First-principles data

[r2SCAN shifted to the HSE06 gap] NbVO5 (space group P4/nmm): real part of the refractive index at 589 nm with the electric field perpendicular to c = 2.34, real part of the refractive index for E ∥ c at 589 nm = 2.27
[r2SCAN+U+rVV10] Na2MnGeBr6 (space group R3): magnetic moment = 0.00 μB/atom
[r2SCAN shifted to the HSE06 gap] Cu2Mg(PO4)2 (space group C2): index of refraction for b-polarized light (589 nm) = 1.71, refractive index n at 46° from [100] (λ = 589 nm) = 1.81, n(589 nm) at 20° from c = 1.85
[DFT (r2SCAN)] SrPtS3 (space group Pnma): electron effective mass m* = 0.99 mₑ
[DFT (r2SCAN)] LaIrCuGe2 (space group I-4m2): avg. Im ε_inter for λ from 800 to 2500 nm = 30
[r2SCAN+rVV10] CeCdCl6 (space group C2/m): energy above the ground-state hull = 54 meV/atom, crystal binding energy relative to isolated atoms = 3.61 eV per atom, calculated density = 3.50 g/cm^3
[r2SCAN+rVV10] Ba8AgAu3 (space group R-3m): Ba 5p orbital occupancy per atom = 6.0, centre of gravity of the occupied Ba 5p states with respect to the Fermi energy = -14.56 eV, Ag 4d orbital occupancy per atom = 9.9, centre of gravity of the occupied Ag 4d states with respect to the Fermi energy = -5.29 eV, Au 5d orbital occupancy per atom = 9.8, centre of gravity of the occupied Au 5d states with respect to the Fermi energy = -4.95 eV
[r2SCAN+rVV10] Y3Sb2Te (space group Immm): nearest-neighbour bond length d(Y–Sb) = 3.05 Å, nearest-neighbour bond length d(Y–Te) = 3.08 Å
[r2SCAN+rVV10] K2CuAuBr6 (space group I4/mmm): conduction-band density-of-states effective mass = 1.6 mₑ, N_c at room temperature = 5.1e+19 cm^-3, energy distance from the lowest conduction band to the next = 2.73 eV, effective mass of holes = 0.26 mₑ, hole density-of-states effective mass = 0.87 mₑ, N_v at room temperature = 2e+19 cm^-3
[DFT (r2SCAN)] La8NiGa2 (space group C2/m): La 5d orbital occupancy per atom = 2.3, centre of gravity of the occupied La 5d states with respect to the Fermi energy = -1.32 eV, La 4f orbital occupancy per atom = 0.1, centre of gravity of the occupied La 4f states with respect to the Fermi energy = -0.97 eV, Ni 3d orbital occupancy per atom = 8.8, centre of gravity of the occupied Ni 3d states with respect to the Fermi energy = -1.94 eV
[r2SCAN+U] TiF3 (space group C2/c): magnetic moment = 0.25 μB/atom
[r2SCAN+rVV10] Ag3Te2Cl2 (space group C2/m): avg. Im ε_inter for λ from 800 to 2500 nm = 3.7